Calculated properties

r2SCAN on r2SCAN+rVV10 geometries predicts that P-3m1 HfS₂ doped with 6.2×10^20 cm^-3 As on S sites (2.08% substitution) (bulk layered material, ordered neutral dopants, lattice constants fixed at pristine r2SCAN+rVV10 values, SOC neglected) (remark: not checked against measurements; the valence band edge is ill-defined) has a calculated mean energy of the second-lowest minority-spin As p level in the gap (above the valence band edge) of 0.63 eV, a calculated bottom of the second-lowest minority-spin As p level in the gap (above the valence band edge) of 0.56 eV, a calculated top of the second-lowest minority-spin As p level in the gap (above the valence band edge) of 0.69 eV, a filling of the second-lowest minority-spin As p level in the gap of 0.0 % and a share on As of the second-lowest minority-spin As p level in the gap of 33 %.